First-principles data

## ordered Bi2Te1.5S0.5Se in Pm, -3% uniaxial strain along [001], other dimensions held
HSE06@PBE results
theoretical VBM–CBM gap: 0.78 eV

## ordered Nb0.25Ta0.75Si in Pmmm, at 5 GPa
GGA-PBE results
theoretical VBM–CBM gap: 0.00 eV

## LaYO3 in R-3c
HSE results
theoretical VBM–CBM gap: 5.79 eV

## YInGa4Al2N8 in Pm, +2.4% uniaxial strain along [100], other dimensions held
PBE0@PBE results
theoretical VBM–CBM gap: 3.14 eV

## Ga2AlP3 in P3m1, P3m1 order with 17% unlike pairs
GGA-PBEsol results
theoretical VBM–CBM gap: 1.34 eV

## wurtzite InN in P6_3mc
revPBE results
theoretical VBM–CBM gap: 0.00 eV
experiment: band gap 0.7 eV (300 K, direct)

## PbZrO3 in Cmcm
GGA-PBE results
theoretical VBM–CBM gap: 2.16 eV

## Na2VNbO6 in Fm-3m
HSE results
theoretical VBM–CBM gap: 1.74 eV

## FeCoNi in P3m1, +2% uniaxial strain along [0001]
GGA-PBEsol results
theoretical VBM–CBM gap: 0.00 eV

## A15 V3Ni
DFT-LDA results
theoretical VBM–CBM gap: 0.00 eV
experiment: band gap 0 eV (A15, a metal, no gap)

## ordered W0.5Mo0.5S2, sheet
GGA-PBEsol results
theoretical VBM–CBM gap: 1.81 eV

## ordered Mg0.5Cd1.5SnO3 in P3m1, on the lattice of MgCd3Zn2O6
revTPSS results
theoretical VBM–CBM gap: 0.00 eV

## cuprite Cu2O
GGA-PBEsol results
theoretical VBM–CBM gap: 0.55 eV
experiment: band gap 2.1 eV (direct)

## μ-Nb7Co6, +4.5% biaxial strain in the (0001) plane
r²SCAN results
theoretical VBM–CBM gap: 0.00 eV

## Ga2CS in R3m, +2% uniaxial strain along [0001]
AM05 results
theoretical VBM–CBM gap: 0.86 eV

## BaFCl in P4/nmm, -0.5% biaxial strain in the (100) plane
GGA-PBEsol results
theoretical VBM–CBM gap: 5.22 eV